compound  symmetry  case  theory  remark  result
gaseous HfOCl2  -  name: dichlorooxohafnium  ωB97X-D3(BJ)  -  Hf-O distance 1.741 Å; Hf-Cl distance (center to ligand) 2.370 Å; Cl-Hf-Cl angle 124 degrees; Cl-Hf-O angle 115 degrees
alpha-quartz SiO2  P3_221  (F(i) + Al(Si)) complex, charge +1, spin 1/2, about C1 symmetry, nucleus: Si with 4 O at 1.59 to 1.66 Å, 1.66 Å from the atom with the most spin  r²SCAN on HSE06 geometries  a lower, rearranged state exists; HSE06, which gave the structure, may spread the hole too far; the isotropic part lacks core polarization  isotropic ²⁹Si hyperfine coupling a 21.3 MHz; axial ²⁹Si hyperfine coupling b (A∥ = a + 2b) 0.27 MHz